First-principles data

When CdS (P63mc) is measured, the static permittivity is 9.5 (single crystal, surface-wave substrate). We ran PBEsol on CdS in R3m (remark: doubtful) and found that its static dielectric constant is 9.7.